DFT results

Q: What does r²SCAN+rVV10 give for tetragonal NaZn₂GaTe₄ (I4̄2m)?
A: The net moment is 0.00 μB/atom.

Q: What does r2SCAN give for Sc2Se3 (Immm) (remark: without LO-TO splitting)?
A: The top optical phonon is 279 cm-1.

Task: estimate the PBEsol result for hexagonal TlTaS₂ (P6₃/mmc).
Answer: volume 20.0 Å³/atom

Task: estimate the r2SCAN result for LiGeCl3 (R3c).
Answer: volume 22.8 Å³/atom

Task: estimate the PBEsol against the same mixture result for Rb5Na7Lu4F24 (P2) (compare: mixture).
Answer: energy in PBEsol above the mixture of its competing phases 23 meV per atom

Q: What does PBE give for C15 HfZn₂ (Fd3̄m)?
A: The density is 10.35 g/cm³, the energy above competing phases is 15 meV/atom, the cohesive energy is 3.09 eV/atom and the states at Fermi level is 0.77 per eV per atom.

Q: What does PBEsol give for tetragonal Na₂Sr₂Hg (P4/mmm)?
A: The density is 3.81 g/cm³ and the states at Fermi level is 0.63 per eV per atom.

Q: What does r²SCAN+rVV10 give for orthorhombic Ra₂CaCl₆ (Immm) (remark: without LO-TO splitting)?
A: The top optical phonon is 204 cm-1.

Task: estimate the PBEsol, from the optical spectrum result for orthorhombic ZrPtP (Pnma) (wavelength: 633, thickness: 10).
Answer: plasma energy of the free electrons 2.89 eV

Task: estimate the r²SCAN+U result for cubic Li₆CoF₈ (Fm3̄m).
Answer: energy of formation -2.97 eV/atom

Q: What does r2SCAN give for trigonal NaZnNbO₄ (P3)?
A: The net moment is 0.00 μB/atom.

Task: estimate the r2SCAN result for tetragonal CsCuCdS₂ (I4̄m2).
Answer: electronic permittivity 5.12

Q: What does r2SCAN give for orthorhombic Ge₃P₂ (Imma)?
A: The net moment is 0.00 μB/atom.

Task: estimate the PBEsol result for trigonal ZrNb₃Sn₂C₂ (P3m1).
Answer: density 8.21 g/cm³ and states at Fermi level 0.52 per eV per atom

Q: What does r2SCAN give for orthorhombic NaLiBeF₄ (Pnma)?
A: The static permittivity is 5.7.

Task: estimate the a calculation of the electrons' pair interaction (RPA screening on LDA's bands, with Morel-Anderson retardation) result for B1 ScS.
Answer: Coulomb repulsion μ* for phonons of 25 meV 0.10